Simulation summary

hydroxyl-terminated α-Al2O3(0001), 15.3 bridging OH per nm², reaction O-H* + NiCp2 → O-Ni(C5H5)* + CpH (first ligand exchange), surface supercell of 1.37 nm²; RPBE//r²SCAN+rVV10 (remark: r2SCAN+rVV10 missed its lab check on barriers); activation barrier (from the adsorbed state) 2.11 eV; transition-state energy (relative to the separated reactants) 2.34 eV; reverse barrier (from an intermediate) 0.58 eV; overall barrier (largest rise from any state to a later one, desorption included) 2.34 eV
MoCp2Cl2 adsorbed on Mo(110) precovered with 14.3 Al per nm², A = 1.75 nm²; RPBE//rev-vdW-DF2 (remark: the same calculation in rev-vdW-DF2 missed its lab check on clean surfaces); adsorption energy (negative if bound) -0.34 eV